Simulation summary

1. thortveitite-type In2Ge2O7 (C2/m), at 7.5 GPa: PBE calculated minimum vertical band gap 2.181 eV; vs lab value: In2Ge2O7 (C2/m) at ambient pressure: band gap 4.43 eV
2. rhombohedral CdGeMgO₆Sn (R3), +3% (0001) biaxial strain, out-of-plane dimension fixed: PBE0@PBE calculated energy band gap 3.38 eV